First-principles data

formula	symmetry	system	functional	net spin moment [μ_B/atom]
CoIrNi2Cu4	Pm	1 + 1 superlattice	DFT-PBEsol	0.4
trigonal CrTiHf₂N₄	#164	periodic 1/1 multilayer	DFT-PBE	0.3